Q: What does DFT (PBE) give for substitutional Fe on the Mn site (Fe_Mn) (site 1 of 2) in SrMn₂O₄ [C2/c, monoclinic] (substitution level 1/8)?
A: The ΔE_sub is 1.20 eV.

Task: estimate the DFT (PBE) result for the TiRuSi(001) surface [Pnma, orthorhombic] (10.9 Å slab).
Answer: mean density of states in a window of roughly ±0.2 eV centred on EF 0.913 states/eV per atom

Task: estimate the r2SCAN meta-GGA result for the α-GeTe(112̄0) surface [R3m, rhombohedral] (12.7 Å slab).
Answer: calculated energy band gap 0.82 eV
When bulk GeTe (R3m) is measured, the optical gap is 0.8 eV (crystalline, approximate absorption edge, probably Burstein-shifted above the true gap).

Task: estimate the DFT (PBE) result for Sc3InGa2Al2O12 [R3].
Answer: In₂GaAlO₆–Sc₂GaAlO₆ mixing energy (R3 endmembers as reference) 1.347 meV per atom

Q: What does r2SCAN meta-GGA give for a neutral missing Na atom (V_Na) in NaReO₄ [C2/c, monoclinic] (24-atom cell, μi = μi(pure element))?
A: The energy of formation is 6.28 eV.

Q: What does WC give for the hcp Hf(0001) surface (22.7 Å slab)?
A: The mean density of states in a window of roughly ±0.2 eV centred on EF is 1.017 states/eV per atom.

Task: estimate the DFT (PBE) result for the cubic ZnS(110) surface (5.7 Å slab) (remark: doubtful: it includes the strain energy of another functional's geometry).
Answer: E_surf 0.44 J m-2

Task: estimate the DFT (PBEsol) result for a neutral missing O atom (V_O) (next to 1 Si) in MgSiO₃ [C2/m, monoclinic] (calculated in a cell of 30 atoms).
Answer: maximum change in position of a host atom 0.163 Å